DFT results

NiB (Cmcm) / optB88-vdW//rev-vdW-DF2 (remark: not checked against measurements) / enthalpy of formation at 298 K (harmonic approximation) -0.204 eV/atom
amorphous InGaZnO4 (cooled at 270 K/ps), O atom (bonded to 2 In, 1 Ga and 1 Zn; 2.60 Å from the defect) at interstitial H (charge +1; as a hydroxyl; nearest metals In at 2.5 Å, Zn at 2.5 Å, Zn at 2.7 Å, Zn at 2.7 Å and In at 2.7 Å) / LAK on r2SCAN geometries (remark: such values missed their lab check; a learned potential made the glass) / nuclear quadrupole coupling constant C_Q of ¹⁷O -1.25 MHz
MoP (P-6m2), Co impurity, rich limits from the elemental reference phases or the onset of spontaneous vacancy formation, neglecting secondary compound phases / r2SCAN meta-GGA (remark: this method missed its lab check; this route is in doubt) / activation energy for P-vacancy-mediated diffusion at equilibrium under Mo-rich conditions, referenced to the most stable site 3.81 eV / equilibrium activation energy Q for diffusion via P vacancies in the P-rich limit, measured from its lowest-energy site 8.05 eV
Al(C2H5)3* dissociation to Al(C2H5)2* and C2H5* on the Al-terminated RuAl(100) surface at a precoverage of 22.3 Ru nm⁻², supercell area of 1.07 nm² / optB88-vdW//rev-vdW-DF2 (remark: the same calculation in rev-vdW-DF2 missed its lab check on clean surfaces' barriers; the program warned about an electronic state; the layer is metastable; no saddle, as the path falls straight to the products; a reactant or product has no intact minimum; further bonds break past the saddle) / highest energy on the proposed pathway, relative to the vapour-phase reactant -4.08 eV
O-deficient site (V_O) with 2 H added, close to the a-SiO2/a-InGaZnO4 interface, 3.3 angstroms inside the InGaZnO4 (amorphous) from interface 1 / HISS (remark: one site in one model; includes a wider rearrangement of the stack; a lower structure may be missing; the passivant doesn't stay bonded at the defect; an unsure charge correction; not checked against measurements) / reaction energy for defect passivation using H2 molecules as source or sink of atoms, Fermi level at the middle of the amorphous InGaZnO4 band gap (exothermic negative) -3.49 eV
the reaction cyclo[CH(SiI)CHCHCHCH]* → (Cp)* + SiI* on Si-terminated NiSi2(111) / harmonic transition-state theory on optB88-vdW//rev-vdW-DF2 (remark: the same calculation in rev-vdW-DF2 missed its lab check on barriers) / base-10 logarithm of the forward reaction rate constant in s⁻¹ at 200 °C 9.3 / base-10 logarithm of the forward reaction rate constant in s⁻¹ at 300 °C 10.1 / base-10 logarithm of the forward reaction rate constant in s⁻¹ at 400 °C 10.7 / common logarithm of the rate constant of the back reaction in s⁻¹ per site, at 300 °C and unit coverages 9.7
a free-standing (110) film of 4 cation layers cut from rutile (P42/mnm) SnO2, at -2% biaxial strain, bare / r2SCAN+rVV10 (remark: not checked against measurements) / surface energy (mean of both faces, relative to the equally strained crystal) 1.5 J m⁻² / energy relative to the bulk rutile (P42/mnm) phase without strain 537.7 meV per cation / energy of the equally strained crystal that it was cut from relative to the bulk rutile (P42/mnm) phase without strain 53.5 meV per cation / absolute difference in E_vac between the top and bottom surfaces 0.01 eV
4H-SiC (P63mc), Mn on Si's site, on the 2a site with 4 C neighbours at a mean 1.88 Å / r2SCAN with HSE06 band edges (remark: less sure for a partly filled d or f shell; the host's gap may be too narrow; this method missed its lab check) / (0/+) thermodynamic transition level above the valence band edge 1.46 eV / (0/+) thermodynamic transition level below the conduction band edge 1.68 eV / (−/0) thermodynamic transition level above the valence band edge 1.91 eV / (−/0) thermodynamic transition level below the conduction band edge 1.23 eV / (2−/−) thermodynamic transition level above the valence band edge 2.48 eV / (2−/−) thermodynamic transition level below the conduction band edge 0.66 eV
α-cristobalite SiO2(101) surface with 4.9 single silanol groups per nm², Sb atom (in C6H19N3Sb; bonded to 3 N, and to O of the surface) of reacted Sb(NMe2)3 (turned into C6H19N3Sb (with H from the slab, on O)), at a coverage of 0.61/nm² / HSE06 ΔSCF on r2SCAN+rVV10 geometries (remark: its lab check passed, but had no case like this; its calibration, in a metal, may not carry over; other products may be lower; less sure, as electrons probably drifted into a level that the hole pulls down) / binding energy Eb of the antimony 3d5/2 level with respect to the vacuum level of the surface without adsorbates (calibrated to one measured line) 535.41 eV
CH3CH2OH* + Cl* → CH3CH2O* + HCl* over Rh(111) at an Cl precoverage of 6.0 per nm², supercell area of 1.01 nm² / harmonic transition-state theory on optB88-vdW//rev-vdW-DF2 (remark: the same calculation in rev-vdW-DF2 missed its lab check on clean surfaces' barriers) / common logarithm of the rate constant of the forward reaction in s⁻¹ per site, at 200 °C and unit coverages -3.7 / common logarithm of the rate constant of the forward reaction in s⁻¹ per site, at 300 °C and unit coverages -1.0 / common logarithm of the rate constant of the forward reaction in s⁻¹ per site, at 400 °C and unit coverages 0.9 / common logarithm of the rate constant of the back reaction in s⁻¹ per site, at 300 °C and unit coverages 6.8
amorphous In-Ga-Zn oxide (In:Ga:Zn = 3:1:2), Ga atom (neighbours O at 1.83, 1.83 and 1.86 Å; nearest metal In at 2.78 Å; 1.79 Å from the defect) with the most spin in its sphere at an O vacancy (charge +1; the missing O was bonded to 1 In, 1 Ga and 2 Zn; nearest metals Ga at 1.8 Å, In at 2.0 Å, Zn at 2.6 Å, Zn at 2.8 Å and Zn at 2.9 Å) / r2SCAN meta-GGA (remark: not checked against measurements; a learned potential made the glass; the structure isn't a minimum in HSE06; this method's Ga and In couplings were 30 to 70% too small in two measured radicals; the isotropic part lacks core polarization; this form is never the stable one in HSE06) / ⁶⁹Ga isotropic HFC constant 1287 MHz / smallest-magnitude principal component of the ⁶⁹Ga HFC tensor 1222 MHz / intermediate-magnitude ⁶⁹Ga A-tensor principal component 1225 MHz / ⁶⁹Ga hyperfine coupling Azz (largest-magnitude principal value) 1412 MHz
elementary step *SiIN(C(CH3)(NCH(CH3)2))(CH(CH3)2) → *SiN(C(CH3)(NCH(CH3)2))(CH(CH3)2) + *I on the Ni/Si termination of NiSi(111) / rev-vdW-DF2 (remark: not checked against measurements; the surface itself rearranges) / reaction energy for separately adsorbed reactants and products -0.95 eV
gaseous HfF, name: hafnium monofluoride / ωB97M-V without VV10//ωB97X-D3(BJ) / μ 1.87 D
F⁻-mediated aqueous Si–N bond hydrolysis in the Si(NH2)3-NH2 cluster model of SiN_x, explicit solvation by 3 further H2O, 1 mol dm⁻³ etchant, by an associative mechanism / LC-ωPBE-D3(BJ)/SMD//B3LYP-D4 (remark: this method missed its lab check) / Gibbs energy change ΔG for forming the prereaction complex from the separated reactants at 25 °C 22.0 kJ/mol / Gibbs free energy of the first transition state (Si-O bond formation) relative to the separated reactants at 25 °C 92.1 kJ/mol / Gibbs energy of the addition intermediate at 25 °C measured from the isolated reactants 9.6 kJ/mol / G(TS2) − G(separated reactants) for the Si–N bond-breaking step at 25 °C 27.8 kJ/mol / Gibbs free energy of the product complex relative to the separated reactants at 25 °C -24.3 kJ/mol
aqueous cleavage of the B-O bond of B(OH)2-OSi(OH)3 (a cluster model of borosilicate glass) by HF with acetic acid, associative reaction path, 1 M etchant as a preformed complex, 3 added explicit waters / ωB97M-V/C-PCM//B3LYP-D4 (remark: this method missed its lab check; in ωB97M-V/SMD it lies below a neighboring minimum, so is no barrier from that side) / ΔG(separated reactants → TS2) at 25 °C (H transfer) 26.3 kJ/mol
HfO2 (Pca21), interstitial As / HSE06 hybrid DFT (remark: a lower state may be missing; not converged with the cell's size; the host's gap may be too narrow; this method missed its lab check) / (+/3+) thermodynamic transition level above the valence band edge 3.15 eV / (+/3+) thermodynamic transition level below the conduction band edge 2.92 eV